First-principles data

rev-vdW-DF2 run on HfTe2 (space group P-3m1), ε_biax = -2% in the (0001) plane finished: near-Fermi-level density of states (DOS, window half-width ≈ 0.2 eV) = 0.263 states/eV per atom, mean carrier speed at the Fermi energy = 5.016 10⁵ m/s, strain energy = 7.274 meV atom⁻¹, ⟨σ∥⟩ (tension positive) = -1.889 GPa
PBEsol run on InBPAs (space group P3m1), ε_biax = -0.8% in the (10-10) plane finished: near-Fermi-level density of states (DOS, window half-width ≈ 0.2 eV) = 0.078 states/eV per atom, strain energy = 1.495 meV atom⁻¹, ⟨σ∥⟩ (tension positive) = -1.569 GPa
PBE run on face-centered cubic Cu finished: near-Fermi-level density of states (DOS, window half-width ≈ 0.2 eV) = 0.305 states/eV per atom, mean carrier speed at the Fermi energy = 10.87 10⁵ m/s, shear modulus (VRH average) = 50.34 GPa, Hill-averaged Young's modulus = 134.9 GPa, C11 = 175.4 GPa, C12 = 123.5 GPa; vs experimental value: shear modulus 48.3 GPa (fcc), Young's modulus 124 GPa (bulk), C11 168 GPa (fcc, single crystal, 298 K), C12 121.4 GPa (fcc)
PBEsol run on CoPtCu (space group I4mm) finished: near-Fermi-level density of states (DOS, window half-width ≈ 0.2 eV) = 0.913 states/eV per atom, mean carrier speed at the Fermi energy = 3.317 10⁵ m/s, spin polarization near the Fermi level = -62.25 %, maximum atom-resolved spin moment = 1.922 μ_B
PBE+D2 run on hexagonal FeTe (space group P6_3/mmc) finished: near-Fermi-level density of states (DOS, window half-width ≈ 0.2 eV) = 0.983 states/eV per atom, spin polarization near the Fermi level = -35.76 %, maximum atom-resolved spin moment = 1.987 μ_B; vs experimental value: FeTe (P4/nmm): ordered moment 2 μB (for Fe, approximate, slightly off-stoichiometric)
PBE run on ReWS4 (space group P-6m2), lattice parameters set to TaWS4 values finished: near-Fermi-level density of states (DOS, window half-width ≈ 0.2 eV) = 0.472 states/eV per atom, spin polarization near the Fermi level = 20.96 %, maximum atom-resolved spin moment = 0.445 μ_B
PBEsol run on Ba2SrIrO6 (space group Fm-3m) (remark: not the ground state; doubtful) finished: near-Fermi-level density of states (DOS, window half-width ≈ 0.2 eV) = 0.886 states/eV per atom, spin polarization near the Fermi level = 27.74 %
PBE run on Ti2VTa2C5 (space group R-3m), ε_biax = +1.5% in the (0001) plane, all other strains zero (remark: doubtful: the k-mesh, or the interpolation on it, may be too coarse) finished: near-Fermi-level density of states (DOS, window half-width ≈ 0.2 eV) = 0.366 states/eV per atom
PBEsol run on ordered Ta0.5Nb0.5C (space group P4/mmm) finished: near-Fermi-level density of states (DOS, window half-width ≈ 0.2 eV) = 0.337 states/eV per atom, mean carrier speed at the Fermi energy = 8.498 10⁵ m/s
PBE run on Ba2Pd4PGe3 (space group P4mm) (remark: doubtful: the k-mesh, or the interpolation on it, may be too coarse) finished: near-Fermi-level density of states (DOS, window half-width ≈ 0.2 eV) = 0.494 states/eV per atom
PBEsol run on PtIr2Al6 (space group Pmmm), +1% biaxial strain in the (001) plane, other dimensions held finished: near-Fermi-level density of states (DOS, window half-width ≈ 0.2 eV) = 0.408 states/eV per atom, strain energy = 4.191 meV atom⁻¹, ⟨σ∥⟩ (tension positive) = 3.781 GPa
rSCAN run on Ni3PdSi4 (space group Pm), +2.4% [010] uniaxial strain finished: near-Fermi-level density of states (DOS, window half-width ≈ 0.2 eV) = 0.267 states/eV per atom, strain energy = 2.104 meV atom⁻¹, σ_uniaxial (tensile > 0) = 2.877 GPa
SCAN run on Ta3Nb2C5 (space group C2/m), +2.4% biaxial strain in the (001) plane, other dimensions held finished: near-Fermi-level density of states (DOS, window half-width ≈ 0.2 eV) = 0.333 states/eV per atom
PBEsol run on NiAs-type TiSb (space group P63/mmc), +3% uniaxial strain along [0001], other dimensions held finished: near-Fermi-level density of states (DOS, window half-width ≈ 0.2 eV) = 0.981 states/eV per atom, mean carrier speed at the Fermi energy = 2.456 10⁵ m/s, strain energy = 8.098 meV atom⁻¹, σ_uniaxial (tensile > 0) = 4.140 GPa
revPBE run on IrPt2NiSi4 (space group Pm) finished: near-Fermi-level density of states (DOS, window half-width ≈ 0.2 eV) = 0.264 states/eV per atom
PBEsol run on PdO (space group Fm-3m) finished: near-Fermi-level density of states (DOS, window half-width ≈ 0.2 eV) = 0.621 states/eV per atom, mean carrier speed at the Fermi energy = 6.607 10⁵ m/s, shear modulus (VRH average) = 17.89 GPa, Hill-averaged Young's modulus = 52.16 GPa, ν_VRH = 0.458
r2SCAN run on Cd3Cu3P4 (space group P-42m), 4 GPa (remark: doubtful) finished: near-Fermi-level density of states (DOS, window half-width ≈ 0.2 eV) = 0.488 states/eV per atom
PBEsol run on Cd2AsBr (space group P-6m2), on the lattice of Cd2AsI finished: near-Fermi-level density of states (DOS, window half-width ≈ 0.2 eV) = 0.297 states/eV per atom, mean carrier speed at the Fermi energy = 4.351 10⁵ m/s
PBEsol run on L12 PdCu3 (space group Pm-3m), ε_biax = +2% in the (111) plane finished: near-Fermi-level density of states (DOS, window half-width ≈ 0.2 eV) = 0.369 states/eV per atom, mean carrier speed at the Fermi energy = 6.480 10⁵ m/s, strain energy = 9.065 meV atom⁻¹, ⟨σ∥⟩ (tension positive) = 5.477 GPa
LDA run on dhcp Al (space group P6_3/mmc), initial structure: P63/mmc finished: near-Fermi-level density of states (DOS, window half-width ≈ 0.2 eV) = 0.400 states/eV per atom, mean carrier speed at the Fermi energy = 13.08 10⁵ m/s, shear modulus (VRH average) = 30.32 GPa, Hill-averaged Young's modulus = 81.15 GPa, C11 = 128.9 GPa, C12 = 61.91 GPa; vs experimental value: Al (Fm-3m): shear modulus 25 GPa (approximate), Young's modulus 70 GPa (thin rod)
LDA (VWN) run on PdAsSe (space group Immm), 20 GPa finished: near-Fermi-level density of states (DOS, window half-width ≈ 0.2 eV) = 0.457 states/eV per atom
vdW-DF2 run on PdCd3 (space group Pm-3m), +1.5% [001] uniaxial strain finished: near-Fermi-level density of states (DOS, window half-width ≈ 0.2 eV) = 0.331 states/eV per atom, mean carrier speed at the Fermi energy = 11.54 10⁵ m/s, strain energy = 0.396 meV atom⁻¹, σ_uniaxial (tensile > 0) = 0.446 GPa
PBE+D3(BJ) run on VSnSe4 (space group P-3m1) finished: near-Fermi-level density of states (DOS, window half-width ≈ 0.2 eV) = 0.436 states/eV per atom, spin polarization near the Fermi level = 69.96 %, maximum atom-resolved spin moment = 1.283 μ_B
AM05 run on In (space group Im-3m) finished: near-Fermi-level density of states (DOS, window half-width ≈ 0.2 eV) = 0.485 states/eV per atom, mean carrier speed at the Fermi energy = 14.24 10⁵ m/s